Simulation summary

Q: What does r²SCAN give for Sr2Rh3CuSb4 (P-4m2)?
A: The real part ε1 of the complex permittivity for 633 nm light is -4.5 and the absorptive part ε2 of the complex permittivity for 633 nm light is 8.1.

Task: estimate the r²SCAN result for tetragonal As4 La2 Ni1 Rh3 (No. 115).
Answer: rhodium 4d occupation number per atom 8.3, EF-referenced center of mass of the occupied Rh 4d partial DOS -2.87 eV, arsenic 4s occupation number per atom 1.5, EF-referenced center of mass of the occupied As 4s partial DOS -11.76 eV, arsenic 4p occupation number per atom 3.5 and EF-referenced center of mass of the occupied As 4p partial DOS -4.09 eV

Q: What does r²SCAN give for tetragonal Ge2 Pt1 Rh1 Sr1 (No. 119)?
A: The Vzz(Sr) is -2.99 ×10²¹ V/m², the EFG asymmetry parameter η at the Sr site is 0.00, the magnitude of CQ(Sr) is 22.1 MHz, the highest zero-field quadrupole resonance frequency of the Sr nuclei is 3.68 MHz, the Vzz(Rh) is -2.51 ×10²¹ V/m² and the EFG asymmetry parameter η at the Rh site is 0.00.

Task: estimate the HSE result for monoclinic Na2 Re3 S6 (No. 15).
Answer: calculated smallest direct gap 2.30 eV, calculated band gap with SOC 2.24 eV and calculated smallest same-k valence-to-conduction gap with SOC 2.24 eV